{"compound": "RbKPtTe₂", "space_group": "Imm2, no. 44", "system": "Cs_Rb defect, substitution level 1/8", "method": "PET-OMat-S (machine-learned potential)", "substitution energy E_sub [eV]": 0.0}
{"compound": "Hf₃ZrSe₃Te₅", "space_group": "P3m1, no. 156", "system": "Bi_Te defect (site 1 of 5), substitution level 1/20", "method": "r2SCAN", "remark": "doubtful: it includes the strain energy of another functional's geometry", "substitution energy E_sub [eV]": 1.8}
{"compound": "Mo₂ReS₅Te", "space_group": "Cm, no. 8", "system": "Bi_Te defect, substitution level 1/4", "method": "r2SCAN+SOC", "remark": "doubtful: it includes the strain energy of another functional's geometry", "substitution energy E_sub [eV]": 0.0}
{"compound": "In₆AlP₆As", "space_group": "R3m, no. 160", "system": "Sn_In defect (site 1 of 6), substitution level 1/18", "method": "r2SCAN", "remark": "doubtful", "substitution energy E_sub [eV]": 1.4}
{"compound": "Sc₄PAsSb₂", "space_group": "P2/m, no. 10", "system": "Te_As defect, substitution level 1/4", "method": "r2SCAN+SOC", "remark": "doubtful: it includes the strain energy of another functional's geometry", "substitution energy E_sub [eV]": 0.4}
{"compound": "IrCo₅", "space_group": "P6̄2m, no. 189", "system": "Fe_Co defect (next to 9 Co and 3 Ir), substitution level 1/30", "method": "r2SCAN", "substitution energy E_sub [eV]": 0.1}
{"compound": "Pd₂InSb", "space_group": "P6̄m2, no. 187", "system": "Mg_In defect, substitution level 1/8", "method": "PET-MAD-S 1.6 (machine-learned potential)", "substitution energy E_sub [eV]": -0.1}
{"compound": "CoWP₂", "space_group": "P6₃/mmc, no. 194", "system": "Al_Co defect, substitution level 1/8", "method": "MACE-MPA-0 (machine-learned potential)", "substitution energy E_sub [eV]": 1.4}
{"compound": "RuAl₂", "space_group": "I4/mmm, no. 139", "system": "Sb_Al defect, substitution level 1/32", "method": "HSE06", "remark": "doubtful: it includes the strain energy of another functional's geometry", "substitution energy E_sub [eV]": 2.9}
{"compound": "CdSe", "space_group": "Pmmn", "system": "S substituting for Se (site 1 of 2), 1 in 12", "method": "HSE06", "remark": "doubtful: it includes the strain energy of another functional's geometry", "substitution energy E_sub [eV]": 0.0}
{"compound": "In₃GaAl₂Sb₆", "space_group": "P2, no. 3", "system": "Ge_In defect (site 1 of 2), substitution level 1/6", "method": "HSE06", "remark": "doubtful: it includes the strain energy of another functional's geometry", "substitution energy E_sub [eV]": 1.3}
{"compound": "half-Heusler TiPtGe", "system": "Br_Ge defect, substitution level 1/8", "method": "r2SCAN", "substitution energy E_sub [eV]": 3.9}
{"compound": "Ti₂Co₃Si", "space_group": "P6₃/mmc, no. 194", "system": "Hf_Ti defect, substitution level 1/12", "method": "r2SCAN+rVV10", "remark": "doubtful: it includes the strain energy of another functional's geometry", "substitution energy E_sub [eV]": -0.1}
{"compound": "alpha′-Ag₃In", "system": "Ti_In defect, substitution level 1/8", "method": "PBEsol", "substitution energy E_sub [eV]": 0.6}
{"compound": "IrNi₂", "space_group": "I4/mmm, no. 139", "system": "Cu_Ni defect, substitution level 1/18", "method": "optB86b-vdW", "remark": "doubtful: it includes the strain energy of another functional's geometry", "substitution energy E_sub [eV]": 0.2}
{"compound": "NbNi₅", "space_group": "F4̄3m, no. 216", "system": "Mo_Nb defect, substitution level 1/4", "method": "PBEsol", "substitution energy E_sub [eV]": 1.2}
{"compound": "Li₂Mg₂BiAs", "space_group": "P4̄m2, no. 115", "system": "In_Mg defect, substitution level 1/8", "method": "WC", "remark": "doubtful: it includes the strain energy of another functional's geometry", "substitution energy E_sub [eV]": 1.3}
{"compound": "CdI2-type ZrTe₂", "system": "Mg_Zr defect, substitution level 1/9", "method": "SevenNet-l3i5 (machine-learned potential)", "remark": "doubtful: it includes the strain energy of another functional's geometry", "substitution energy E_sub [eV]": 1.3}
{"compound": "rock-salt SnTe", "space_group": "Fm-3m", "system": "Ti substituting for Sn, 1 in 16", "method": "SevenNet-l3i5 (machine-learned potential)", "substitution energy E_sub [eV]": -0.2}
{"compound": "YSc₅InN₇", "space_group": "R3m, no. 160", "system": "Pb_Sc defect (site 2 of 5), substitution level 1/15", "method": "PBEsol", "remark": "doubtful", "substitution energy E_sub [eV]": 7.1}
{"compound": "Rh₃Sn", "space_group": "Pm3̄m, no. 221", "system": "In_Sn defect, substitution level 1/8", "method": "HSE06", "substitution energy E_sub [eV]": 0.6}
{"compound": "AgCrTiS₄", "space_group": "P2/m, no. 10", "system": "Mg_Ag defect (site 1 of 2), substitution level 1/4", "method": "MACE-MPA-0 (machine-learned potential)", "substitution energy E_sub [eV]": -2.4}
{"compound": "Al2SSe2", "space_group": "I41md", "system": "As substituting for S, 1 in 6", "method": "MACE-MPA-0 (machine-learned potential)", "substitution energy E_sub [eV]": 2.1}
{"compound": "Ni₂AgAl₃", "space_group": "P3m1, no. 156", "system": "Co_Ni defect (6-fold site), substitution level 1/8", "method": "r2SCAN", "substitution energy E_sub [eV]": 0.5}